DFT results

- Li2PbGeTe4 (Cm): DFT-HSE06 calculated Eg 1.14 eV
- Sc12MgCo6 (Im-3): r²SCAN + spin-orbit coupling orbital moment of Sc for a-axis magnetisation -0.003 Bohr magnetons, orbital moment of Co for a-axis magnetisation 0.031 Bohr magnetons